Crystal & Space group & Method & Result \\
\hline
lead(II) arsenate & R-3m, no. 166 & r2SCAN & basal-plane hole effective mass 2.6 m0; c-axis hole effective mass 1.3 m0 \\
CrZnP2O7 & P21/c, no. 14 & r2SCAN+U & effective hole mass mh parallel to [101] 7.4 m0; mh* along b 35 m0 \\
Mo2TaO6 & P42nm, no. 102 & r2SCAN+U & basal-plane hole effective mass 1.9 m0 \\
RuK2Te3O12 & R-3m, no. 166 & r2SCAN & basal-plane hole effective mass 6.1 m0; c-axis hole effective mass 21 m0 \\
Rb2MgSe2 & Ibam & r2SCAN+rVV10 & c-axis hole effective mass 1.2 m0; mh* along b 1.6 m0; effective mass of holes in the a direction 7.3 m0 \\
LiCoRuF6 & P-31c & r2SCAN+U & basal-plane hole effective mass 15 m0 \\
C3H4N6O2 & P21/c, no. 14 & r2SCAN+rVV10 & effective mass of holes in the a direction 3.1 m0; mh* along b 5.4 m0; effective mass of holes along c* 44 m0 \\
AuBiTl2Br6 & P1, no. 1 & r2SCAN+rVV10 & hole mass mh at 10 degrees from [110] 0.70 m0; hole mass mh at 13 degrees from [101] 2.8 m0; hole mass mh at 6 degrees from [011] 4.1 m0 \\
BeNa2GeO4 & P21/c, no. 14 & r2SCAN & effective hole mass mh parallel to [101] 5.2 m0; mh* along b 13 m0; hole mass mh at 20 degrees from [10−1] 17 m0 \\
Tm2CaS4 & Pnma, no. 62 & r2SCAN & c-axis hole effective mass 0.36 m0; effective mass of holes in the a direction 1.6 m0; mh* along b 2.8 m0 \\
Bi9LaBa10O30 & P-1, no. 2 & r2SCAN & hole effective mass at 10° from the a axis 0.64 m0; hole mass mh at 14 degrees from [1−1−1] 0.73 m0; hole mass mh at 11 degrees from [01−1] 2.2 m0 \\
Ca2NaKCl6 & R3, no. 146 & r2SCAN+rVV10 & basal-plane hole effective mass 8.1 m0; c-axis hole effective mass 6.7 m0 \\
CrFeLi4O6 & P1, no. 1 & r2SCAN+U & hole mass mh at 17 degrees from [1−11] 3.5 m0; hole mass mh at 11 degrees from [111] 5.5 m0; hole mass mh at 7 degrees from [10−1] 30 m0 \\
C6H8N2NiO4S & Cmcm, no. 63 & r2SCAN+rVV10 & c-axis hole effective mass 2.4 m0; mh* along b 7.4 m0; effective mass of holes in the a direction 9.2 m0 \\
USr2Li2Te5 & C2/m, no. 12 & r2SCAN+rVV10 & mh* along b 0.37 m0; effective mass of holes in the a direction 2.2 m0 \\
C14H10O2N2Cl2 & P-1, no. 2 & r2SCAN+rVV10 & hole effective mass at 3° from the normal to the ab plane 0.93 m0; mh* along b 6.6 m0; effective hole mass along a direction tilted 2° from the normal to the b–c plane 27 m0 \\
AuMgCuO4 & Imma, no. 74 & r2SCAN & mh* along b 1.0 m0; effective mass of holes in the a direction 2.5 m0 \\
epsilon-iron oxyhydroxide & - & r2SCAN+U & effective mass of holes in the a direction 0.68 m0; mh* along b 2.1 m0; c-axis hole effective mass 2.8 m0 \\
Li3AcP2 & P-3m1 & r2SCAN & basal-plane hole effective mass 0.74 m0; c-axis hole effective mass 0.37 m0 \\
Sc2SrS4 & Pnma, no. 62 & r2SCAN & effective mass of holes in the a direction 0.39 m0; c-axis hole effective mass 1.4 m0; mh* along b 2.4 m0 \\
MgCrSi2O6 & P21/c & r2SCAN+U & mh* along b 9.8 m0 \\
YBiAs2O8 & I-4m2, no. 119 & r2SCAN & basal-plane hole effective mass 0.51 m0; c-axis hole effective mass 8.9 m0 \\
NiMn3Sn2P6O24 & P1, no. 1 & r2SCAN+U & effective hole mass mh parallel to [01−1] 8.6 m0; effective mass of holes in the a direction 32 m0 \\
Ce(HCO2)3 & R3m & r2SCAN+U & c-axis hole effective mass 26 m0 \\
InLaGeSe4 & P21, no. 4 & r2SCAN+rVV10 & effective hole mass mh parallel to [10−1] 0.35 m0; hole mass mh at 13 degrees from [101] 1.3 m0; mh* along b 5.1 m0 \\
Dy2OSeF2 & P63/m, no. 176 & r2SCAN & basal-plane hole effective mass 20 m0; c-axis hole effective mass 0.44 m0 \\
CrBaF4 & C2/m, no. 12 & r2SCAN+U & hole effective mass at 6° from the a axis 6.8 m0; mh* along b 9.3 m0 \\
RbY(NH2)4 & C2/c & r2SCAN & hole effective mass at 13° from the normal to the ab plane 3.8 m0; hole effective mass at 13° from the a axis 8.2 m0; mh* along b 11 m0 \\
mercury(II) iodide nitrate & Pnma, no. 62 & r2SCAN+rVV10 & mh* along b 3.6 m0; effective mass of holes in the a direction 10 m0; c-axis hole effective mass 11 m0 \\
V2HfMgO6 & P1, no. 1 & r2SCAN+U & hole mass mh at 8 degrees from [111] 7.3 m0; hole mass mh at 12 degrees from [1−11] 22 m0 \\
CsKTl2Br4 & P2/m & r2SCAN+rVV10 & effective hole mass along a direction tilted 15° from the normal to the b–c plane 1.5 m0; mh* along b 1.8 m0; mh* (15° from c) 1.9 m0 \\
Re3Se4Br & P21/c & r2SCAN & hole effective mass at 12° from the a axis 1.6 m0; hole effective mass at 12° from the normal to the ab plane 7.8 m0; mh* along b 8.3 m0 \\